Formula  Space group  Functional  Energy of formation [eV/atom]
BiTlF6  Pmn21  DFT (r2SCAN)  -2.32